{"formula": "Si (silicon)", "case": "Pd_Si-H_i pair, net spin moment: 0 μB for charge +1, 1 μB for charge 0", "xc": "HSE06", "mass-weighted structural difference ΔQ = (Σ mi ΔR_i²)^½ between charge states +1 and 0 [amu^½ Å]": 1.95, "largest atom displacement on changing charge state, +1/0 [Å]": 0.33}